Computed values

SevenNet-l3i5+D3(BJ) (machine-learned potential) run on LiAgGa2S4 in I-4, no. 82, Zn on the Ag site, substitution level 1/4 finished: substitution energy = -0.64 eV
SevenNet-0 (machine-learned potential) run on HfCrAs in P31m, Mo substituting for Cr, 1 in 9 finished: substitution energy = -0.16 eV